DFT results

Q: What does HSE03+SOC give for the ruthenium tungsten oxide RuWO5 (Pmma)?
A: The density of states within about 0.4 eV of the Fermi level is 0.203 states/eV per atom.

Task: estimate the HSE06 result for the lanthanum palladium germanide La3Pd2Ge2 (Immm).
Answer: density of states within about 0.4 eV of the Fermi level 0.571 states/eV per atom

Q: What does PET-OMAD-S (machine-learned potential) give for the palladium telluride Pd3Te4 (R-3m) (remark: without LO-TO splitting)?
A: The top optical phonon is 212 cm⁻¹.

Task: estimate the optB86b-vdW result for the intermetallic Sc2Ir3Zn(10-10) surface (P-3m1) (11.5 Å slab) (remark: doubtful: it includes the strain energy of another functional's geometry).
Answer: surface energy 2.34 J/m²

Q: What does HSE06 give for the Pu(010) surface (Fddd) (12.4 Å slab)?
A: The work function is 3.27 eV.

Q: What does LDA give for the iron cobalt silicide FeCo4Si3 (Cmmm) (remark: doubtful)?
A: The energy of formation is -0.59 eV per atom.

Q: What does r²SCAN give for the intermetallic YScAgCu(110) surface (F-43m) (9.7 Å slab)?
A: The surface energy is 1.13 J/m².

Task: estimate the HSE06 result for the (010) surface of LiTlZnSe2 (C2/m) (8.3 Å film).
Answer: theoretical smallest direct gap 2.747 eV